Simulation summary

Within DFT-r2SCAN, the (01-12) surface of Ba3Ru2IrO9 (space group R-3m) is found to have a surface energy γ of 1.04 J m⁻².
The (102) surface of Zn2GaPN4 (space group I-4) was studied in r²SCAN+rVV10, where its electron affinity at the semilocal level equals 3.42 eV and its ionization potential (semilocal DFT) equals 6.30 eV.
BiAl(BO3)2 (space group R-3) was studied in r²SCAN+rVV10, where its net spin moment equals 0.00 Bohr magnetons per atom.
Within r²SCAN+rVV10, Cu2CdGeTe2Se2 (space group C2, no. 5) is found to have a ρ of 5.93 g/cm3, an E_compound − E_competing phases of 21 meV atom⁻¹ and a crystal binding energy relative to isolated atoms of 3.30 eV atom⁻¹.
Within band alignment in G0W0 (on r²SCAN's bands), a (110) slab of cadmium arsenide CdAs2 (space group I4_122, no. 98) (remark: about 0.9 eV more on a face of like energy) is found to have an ionization energy (G0W0) of 5.04 eV and an E_vac − E_CBM (G0W0, most stable face) of 4.10 eV.
Within r²SCAN+rVV10, the mercury indium iodide Hg3InI4 (space group Cmcm, no. 63) is found to have a net spin moment of 0.00 Bohr magnetons per atom.
Within DFT-r2SCAN, the strontium iridium oxide Sr4Ir3O10 (space group P2_1/c, no. 14) is found to have an E_f of -1.97 eV atom⁻¹.
the gallium aluminum nitride Ga2AlN3 (space group Imm2, no. 44) was studied in DFT-r2SCAN, where its flatness of the equilibrium crystal shape equals 1.07.